## PbMgK2I6 (space group Fm-3m)
LDA results
remark: doubtful: it includes the strain energy of another functional's geometry
E_f: -1.4 eV atom⁻¹

## Hf2TiBi (space group Cmcm)
SOGGA11 results
E_f: -0.2 eV atom⁻¹

## SnCdAg2Se2Te2 (space group Ama2)
r2SCAN results
cell volume per atom: 31 Å³ per atom

## BaPt2As (space group I-42d)
LDA results
density of states within about 0.2 eV of the Fermi energy: 0.312 states/eV per atom

## C2H6I5SeTa (space group Cmc21)
r²SCAN+D3(BJ) results
remark: doubtful
directionally averaged hole effective mass (harmonic mean): 1.629 m0

## InNa3Cl6 (space group R-3)
DD-RSH-CAM results
calculated lowest direct bandgap: 7.230 eV

## Sn2PbAu4Ag (space group Pmm2)
SG4 results
density of states within about 0.2 eV of the Fermi energy: 0.332 states/eV per atom

## rhombohedral elemental selenium (space group R-3), pressure: 3 GPa
HSE06+D3 results
remark: doubtful: two programs disagree under rev-vdW-DF2
lattice parameter a: 10.94 Å
average nearest-neighbor distance: 2.348 Å
shortest Se–neighbor distance in the first coordination shell: 2.348 Å
longest center-to-vertex distance in the Se coordination polyhedron: 2.348 Å
experimental value: Se (rhombohedral, R-3) at ambient pressure: a = 11.36, c = 4.43 Å

## USb2 (space group P4/nmm)
r2SCAN results
E_f: -0.4 eV atom⁻¹
experimental value: formation enthalpy -173.6 kJ/mol (298.15 K, direct reaction calorimetry)

## C4O2S4 (space group P21/c), pressure: 1.5 GPa
LDA results
directionally averaged hole effective mass (harmonic mean): 2.882 m0

## AlTi2N (space group P63/mmc)
BEEF-vdW results
density of states within about 0.2 eV of the Fermi energy: 0.481 states/eV per atom

## CuLaGeI (space group R-3m)
optB88-vdW results
density of states within about 0.2 eV of the Fermi energy: 0.468 states/eV per atom

## Fe3YSr2O9 (space group P-3m1)
PBEsol results
cell volume per atom: 11 Å³ per atom

## AsOF (space group P21)
M08-SO results
calculated lowest direct bandgap: 8.150 eV

## CuPdCo4 (space group P-6)
r2SCAN results
longitudinal wave velocity of the polycrystalline aggregate: 5.303 km/s
transverse sound velocity vt of the polycrystalline aggregate: 2.386 km/s
Debye temperature ΘD from the average sound velocity: 353.4 K

## zinc(II) selenide (ZnSe) (space group R3m)
r2SCAN results
average electron effective mass: 0.13 m0
experimental value: ZnSe (cubic, F-43m): electron mass 0.16 m_e

## dhcp Co (space group P63/mmc), spins ferromagnetic
rMS-RPBEl results
density of states within about 0.4 eV of the Fermi energy: 0.803 states/eV per atom
spin polarisation in the vicinity of the Fermi level: -64.03 %
maximum spin magnetic moment on a single atom: 1.763 μB
experimental value: Co (phase not stated): ordered moment 1.71 μB (for Co, net of 3d and 4s parts, neutron diffraction)

## Sc5GeSeS4 (space group C2/m), biaxial ε∥ = +1.2%, (010) plane
HSE06 results
density of states within about 0.4 eV of the Fermi energy: 0.184 states/eV per atom
E(ε) − E(0): 3.319 meV/atom
average of the two in-plane principal stresses (tension taken as positive): 2.125 GPa

## Zn4Cd2MgTe7 (space group R3m)
r2SCAN results
average electron effective mass: 0.12 m0

## Zr2Ca2S3O3 (space group Fmm2)
GAM results
calculated energy gap: 1.6 eV

## CdPbSe2 (space group P3m1), pressure: 6 GPa
TM results
directionally averaged hole effective mass (harmonic mean): 0.749 m0

## YNi2Ga2 (space group Fddd)
HSE06 results
cell volume per atom: 17 Å³ per atom

## CdPb3Te4 (space group R-3m), biaxial ε∥ = +1.2%, (0001) plane
PET-MAD-S 1.6 (machine-learned potential) results
cell volume per atom: 34 Å³ per atom

## C12H16NiO2S8 (space group P-1), pressure: 4 GPa
HSE06+D3(BJ) results
calculated energy gap: 0.8 eV